Simulation summary

According to DFT-LDA, ordered Mg0.125Cd0.375Zn0.5O (Pm, #6) has a computed widest DOS gap near the Fermi level E_F of 0.263 eV and a computed HOMO-LUMO energy gap ΔE_HL of 0.263 eV. According to r2SCAN meta-GGA, a Zn substitutional on Al (ZnAl) (site 1 of 2) in Ga3Al2BAs6 (P1, #1) (1 in every 4 substituted) has a ΔE_sub of 1.1 eV. According to HSE06 hybrid DFT, a Cl substitutional on Br (ClBr) (next to 6 K) in CsK2Br3 (P-3m1, #164) (1 in every 12 substituted) has a computed widest DOS gap near the Fermi level E_F of 5.427 eV and a computed HOMO-LUMO energy gap ΔE_HL of 5.427 eV. According to r2SCANh, a neutral K vacancy (6-fold site) in K3NaP2O6F2 (P-3m1) (28-atom cell) (remark: doubtful: the run may have ended in a false, metastable or unconverged electronic or spin state) has a computed widest DOS gap near the Fermi level E_F of 5.880 eV.